r²SCAN+rVV10 predicts that HfSbTe in Immm, #71 has an energy of formation of -0.76 eV per atom.

r2SCAN gives Fe₂Co₃Al in P3̄m1, #164 an energy of formation of -0.34 eV per atom.

r2SCAN predicts that MgHfRh₂ in P4/mmm, #123 has an energy of formation of -0.89 eV per atom.

r²SCAN+U predicts that Cu₂NiTeO₆ in Ibca, #73 has an energy of formation of -1.05 eV per atom.